Simulation summary

DD-PBE0 on HSE06 geometries predicts that osmium at the gallium position in zinc-blende GaAs (charge 0, spin 1/2, about C3v symmetry, nucleus: As with 4 Ga at 2.45 to 2.46 Å, 6.24 Å from the atom with the most spin, mean of 3 alike) (remark: sensitive to the k-mesh) has a ⁷⁵As nuclear quadrupole coupling constant of 7.19 MHz and a net unpaired spin inside the atomic Voronoi polyhedron of 0.020 electrons.